DFT results

missing O atom with H added, near the boundary of amorphous SiO$_2$ on amorphous InGaZnO$_4$, 5.6 angstroms inside the SiO$_2$ (amorphous) from interface 2 | r2SCAN (remark: one site in one model; the passivant doesn't stay bonded at the defect; the same calculation in HSE06 missed its lab check) | +3/+1 CTL referenced to the VBM of amorphous InGaZnO$_4$: 0.89 eV